crystal	system	method	remark	harmonic vibrational frequency [cm-1]
a-SiO2 with 4.1 surface OH sites per nm²	band of the bend of OH bonded to Si (the highest in wavenumber of 3 such; one mode per cell) at the reacting site after the step O-H* + SiH3(NiPr2) → O-SiH3* + HNiPr2, 1.5 nm² supercell	rev-vdW-DF2	such values missed their lab check in r2SCAN+rVV10; one small patch, and a learned potential made the glass; the product may have lower forms	1141